Simulation summary

GeSi4 (I41/a), neutral Si vacancy by r2SCAN with the RPA's correction => RPA-corrected silicon vacancy formation energy 4.14 eV